First-principles data

Compound  Symmetry  Method  Result
ZrPt$_{4}$Sn  F-43m, no. 216  PBEsol  polycrystalline Poisson's ratio ν (Hill average) 0.351; polycrystalline longitudinal sound velocity 4.380 km s⁻¹; S-wave velocity of the polycrystalline material 2.098 km s⁻¹; elastic Debye temperature θ$_{D}$ 271.4 K
ZrMoGe$_{2}$Sb$_{2}$  P4mm, no. 99  PBEsol  polycrystalline Poisson's ratio ν (Hill average) 0.235; polycrystalline longitudinal sound velocity 5.302 km s⁻¹; S-wave velocity of the polycrystalline material 3.122 km s⁻¹; elastic Debye temperature θ$_{D}$ 385.7 K
HfNbN$_{2}$  Pmm2, no. 25  PBEsol  polycrystalline Poisson's ratio ν (Hill average) 0.240; polycrystalline longitudinal sound velocity 6.923 km s⁻¹; S-wave velocity of the polycrystalline material 4.048 km s⁻¹; elastic Debye temperature θ$_{D}$ 598.1 K
HfPt$_{7}$  Fm-3m, no. 225  HSE06  polycrystalline Poisson's ratio ν (Hill average) 0.368; polycrystalline longitudinal sound velocity 4.163 km s⁻¹; S-wave velocity of the polycrystalline material 1.903 km s⁻¹; elastic Debye temperature θ$_{D}$ 255.4 K
CaPdCu$_{4}$  F-43m, no. 216  PBEsol  polycrystalline Poisson's ratio ν (Hill average) 0.316; polycrystalline longitudinal sound velocity 4.844 km s⁻¹; S-wave velocity of the polycrystalline material 2.511 km s⁻¹; elastic Debye temperature θ$_{D}$ 346.2 K
antiperovskite Sr$_{3}$NSb  -  PET-OMAD-S (machine-learned potential)  polycrystalline Poisson's ratio ν (Hill average) 0.162; polycrystalline longitudinal sound velocity 4.716 km s⁻¹; S-wave velocity of the polycrystalline material 2.996 km s⁻¹; elastic Debye temperature θ$_{D}$ 326.9 K
Ta$_{3}$Ir  Pm-3n, no. 223  BEEF-vdW  polycrystalline Poisson's ratio ν (Hill average) 0.278; polycrystalline longitudinal sound velocity 4.824 km s⁻¹; S-wave velocity of the polycrystalline material 2.674 km s⁻¹; elastic Debye temperature θ$_{D}$ 342.9 K
TaAgCu$_{4}$  F-43m, no. 216  HSE06  polycrystalline Poisson's ratio ν (Hill average) 0.294; polycrystalline longitudinal sound velocity 4.821 km s⁻¹; S-wave velocity of the polycrystalline material 2.605 km s⁻¹; elastic Debye temperature θ$_{D}$ 364.1 K
TaZrMo$_{4}$  F-43m, no. 216  PBEsol  polycrystalline Poisson's ratio ν (Hill average) 0.372; polycrystalline longitudinal sound velocity 5.431 km s⁻¹; S-wave velocity of the polycrystalline material 2.449 km s⁻¹; elastic Debye temperature θ$_{D}$ 318.5 K
TaVMo$_{2}$  Cmmm, no. 65  PBEsol  polycrystalline Poisson's ratio ν (Hill average) 0.335; polycrystalline longitudinal sound velocity 5.600 km s⁻¹; S-wave velocity of the polycrystalline material 2.793 km s⁻¹; elastic Debye temperature θ$_{D}$ 376.4 K
VMoSi2  Pmm2  PBEsol  polycrystalline Poisson's ratio ν (Hill average) 0.370; polycrystalline longitudinal sound velocity 6.594 km s⁻¹; S-wave velocity of the polycrystalline material 2.993 km s⁻¹; elastic Debye temperature θ$_{D}$ 420.4 K
Zr4C3N  P4/mmm  PBEsol  polycrystalline Poisson's ratio ν (Hill average) 0.205; polycrystalline longitudinal sound velocity 8.399 km s⁻¹; S-wave velocity of the polycrystalline material 5.117 km s⁻¹; elastic Debye temperature θ$_{D}$ 725.1 K
cubic Li$_{2}$S  -  PBEsol  polycrystalline Poisson's ratio ν (Hill average) 0.184; polycrystalline longitudinal sound velocity 7.177 km s⁻¹; S-wave velocity of the polycrystalline material 4.464 km s⁻¹; elastic Debye temperature θ$_{D}$ 593.0 K
CaInF$_{6}$  Fm-3m, no. 225  PBEsol  polycrystalline Poisson's ratio ν (Hill average) 0.381
BaY2O4  Fd-3m  PBEsol  polycrystalline Poisson's ratio ν (Hill average) 0.363; polycrystalline longitudinal sound velocity 5.504 km s⁻¹; S-wave velocity of the polycrystalline material 2.553 km s⁻¹; elastic Debye temperature θ$_{D}$ 331.4 K
Mg2Sc6CO  Fm-3m  PBEsol  polycrystalline Poisson's ratio ν (Hill average) 0.257; polycrystalline longitudinal sound velocity 7.061 km s⁻¹; S-wave velocity of the polycrystalline material 4.038 km s⁻¹; elastic Debye temperature θ$_{D}$ 506.5 K